Simulation summary

K2PbMgCl6 [P21/c] by r2SCAN+rVV10 => electrons per atom (filled shells, K 3p) 6.0, band centre from the valence band top (filled shells, K 3p) -11.52 eV, electrons per atom (filled shells, Pb 6s) 2.0, band centre from the valence band top (filled shells, Pb 6s) -5.60 eV, electrons per atom (filled shells, Pb 6p) 1.2, electrons per atom (filled shells, Cl 3p) 5.7
Ca2NiPtO6 [P21/c] by r2SCAN+U => electrons per atom (filled shells, Ni 3d) 8.1, band centre from the Fermi level (filled shells, Ni 3d) -3.15 eV, electrons per atom (filled shells, Pt 5d) 7.2, band centre from the Fermi level (filled shells, Pt 5d) -5.07 eV, electrons per atom (filled shells, O 2p) 5.1, band centre from the Fermi level (filled shells, O 2p) -2.76 eV
CaPd3Ge [P4mm, tetragonal] by DFT-r2SCAN => electrons per atom (filled shells, Pd 4d) 9.4, band centre from the Fermi level (filled shells, Pd 4d) -3.14 eV, electrons per atom (filled shells, Ge 4s) 1.5, band centre from the Fermi level (filled shells, Ge 4s) -9.25 eV, electrons per atom (filled shells, Ge 4p) 2.9, band centre from the Fermi level (filled shells, Ge 4p) -3.60 eV
Ca2Al(OH)6I·2H2O [P1] by r2SCAN+rVV10 => electrons per atom (filled shells, I 5p) 5.6, band centre from the valence band top (filled shells, I 5p) -0.24 eV
PtAl3 [Cmcm, orthorhombic] by DFT-r2SCAN => electrons per atom (filled shells, Pt 5d) 9.0, band centre from the Fermi level (filled shells, Pt 5d) -4.90 eV, electrons per atom (filled shells, Al 3p) 2.1, band centre from the Fermi level (filled shells, Al 3p) -4.24 eV
Sc6Fe2Ge [Immm, orthorhombic] by DFT-r2SCAN => electrons per atom (filled shells, Ge 4p) 3.5, band centre from the Fermi level (filled shells, Ge 4p) -2.61 eV
Na4PuO5 [I4/m] by r2SCAN+U => electrons per atom (filled shells, Pu 6d) 1.7, band centre from the valence band top (filled shells, Pu 6d) -3.37 eV, electrons per atom (filled shells, Pu 5f) 4.7, band centre from the valence band top (filled shells, Pu 5f) -1.95 eV, electrons per atom (filled shells, O 2p) 4.8, band centre from the valence band top (filled shells, O 2p) -2.28 eV
Mg2NiRh [Fm-3m, cubic] by DFT-r2SCAN => electrons per atom (filled shells, Ni 3d) 9.1, band centre from the Fermi level (filled shells, Ni 3d) -1.24 eV, electrons per atom (filled shells, Rh 4d) 9.0, band centre from the Fermi level (filled shells, Rh 4d) -2.02 eV
C4H13Cl2N5O2 [C2/c, monoclinic] by r2SCAN+rVV10 => electrons per atom (filled shells, C 2p) 2.1, band centre from the valence band top (filled shells, C 2p) -6.05 eV, electrons per atom (filled shells, H 1s) 0.4, band centre from the valence band top (filled shells, H 1s) -7.45 eV, electrons per atom (filled shells, O 2p) 5.0, band centre from the valence band top (filled shells, O 2p) -4.49 eV
YbRhF6 [Fm-3m, cubic] by DFT-r2SCAN => electrons per atom (filled shells, Yb 5d) 0.9, band centre from the valence band top (filled shells, Yb 5d) -4.62 eV, electrons per atom (filled shells, Yb 4f) 13, band centre from the valence band top (filled shells, Yb 4f) -1.85 eV, electrons per atom (filled shells, Rh 4d) 7.0, band centre from the valence band top (filled shells, Rh 4d) -1.86 eV
Ra3NCl3 [C2/m, monoclinic] by r2SCAN+rVV10 => electrons per atom (filled shells, N 2p) 5.0, band centre from the valence band top (filled shells, N 2p) -0.25 eV, electrons per atom (filled shells, Cl 3p) 5.8, band centre from the valence band top (filled shells, Cl 3p) -4.31 eV
ZnC2H6 [P21/c] by r2SCAN+rVV10 => electrons per atom (filled shells, Zn 3d) 9.9, band centre from the valence band top (filled shells, Zn 3d) -5.07 eV, electrons per atom (filled shells, C 2p) 3.8, band centre from the valence band top (filled shells, C 2p) -2.90 eV, electrons per atom (filled shells, H 1s) 0.8, band centre from the valence band top (filled shells, H 1s) -5.93 eV